{"formula": "ZrSnPtSe4S2", "sg": "Cm", "xc": "DFT-HSE06", "remark": "doubtful: it includes the strain energy of another functional's geometry", "energy of mixing ΔE_mix (reference states: ZrSnPtS6 and ZrSnPtSe6, both in space group Cm) [meV per atom]": -1.335}